| Crystal | Space group | Case | Theory | Remark | Surface formation energy [J m⁻²] |
|---|---|---|---|---|---|
| CrNbCN | R3m | (11-20) surface, 4.6 Å film | PBEsol | - | 2.9 |
| PtCoLa2O6 | P21/c | (010)-oriented surface, 8.7 Å thick | HSE06 | doubtful: it includes the strain energy of another functional's geometry | 1.3 |
| ordered Ga0.5Al0.5P0.75As0.25 | P3m1 | (11-20)-oriented surface, 5.8 Å thick | PBEsol | - | 0.8 |
| InTlSe | C2/m | (100)-oriented surface, 21.6 Å thick | TM | doubtful: it includes the strain energy of another functional's geometry | 0.3 |
| SnTa | P213 | (001)-oriented surface, 10.8 Å thick | optB88-vdW | - | 1.2 |
| Au3InSbBi | P21/m | (001) surface, 8.8 Å film | HSE06 | doubtful: it includes the strain energy of another functional's geometry | 0.4 |
| BaLi2SiTe4 | I-42m | (100)-oriented surface, 3.7 Å thick | r²SCAN+SOC | doubtful: it includes the strain energy of another functional's geometry | 0.3 |
| MnCrVGe | F-43m | (110)-oriented surface, 4.1 Å thick | r2SCAN | doubtful | 1.7 |
| NdRu2Ge2 | I4/mmm | (100) surface, 4.2 Å film | vdW-DF2 | doubtful: it includes the strain energy of another functional's geometry | 1.3 |
| ScAg3Zn2 | P63/mmc | (10-10) surface, 11.6 Å film | optPBE-vdW | doubtful: it includes the strain energy of another functional's geometry | 1.1 |
| CaCsSbBr6 | P312 | (11-20)-oriented surface, 11.0 Å thick | MACE-MPA-0 (machine-learned potential) | - | 0.1 |
| NiGeO3 | R-3 | (11-20)-oriented surface, 9.9 Å thick | r2SCAN | - | 1.7 |
| Ta3Cu2Al3 | P3m1 | (11-20) surface, 4.4 Å film | PBEsol | - | 1.8 |
| Ni4Cu4Zn | I4/mmm | (001) surface, 5.3 Å film | r2SCAN | - | 2.1 |
| LaFeSi3 | I4mm | (100) surface, 4.1 Å film | HISS | doubtful: it includes the strain energy of another functional's geometry | 0.5 |
| Ag8Au | I4/mmm | (100)-oriented surface, 4.3 Å thick | HSE06 | doubtful: it includes the strain energy of another functional's geometry | 0.9 |
| GaGe2Sb | I-42d | (110)-oriented surface, 4.2 Å thick | LDA | doubtful: it includes the strain energy of another functional's geometry | 0.8 |
| InPd3Hf2 | P-3m1 | (10-10)-oriented surface, 4.0 Å thick | SevenNet-0 (machine-learned potential) | - | 1.4 |
| Ga5As4Sb | I-4m2 | (100) surface, 8.1 Å film | r²SCAN+D3(BJ) | doubtful: it includes the strain energy of another functional's geometry | 0.8 |
| InCu2Sc2 | P4/mbm | (100)-oriented surface, 7.1 Å thick | LDA | doubtful: it includes the strain energy of another functional's geometry | 1.7 |
| Nb2Te3 | C2/m | (010)-oriented surface, 5.5 Å thick | PET-OMAD-S (machine-learned potential) | - | 0.9 |
| CoPt2Cu2 | R3m | (11-20) surface, 4.0 Å film | r2SCAN | - | 2.0 |
| Na5BrI4 | I4/mmm | (001) surface, 15.8 Å film | LDA | doubtful: it includes the strain energy of another functional's geometry | 0.2 |
| Cu5Pt7 | C2/m | (010)-oriented surface, 8.1 Å thick | r2SCAN | - | 2.1 |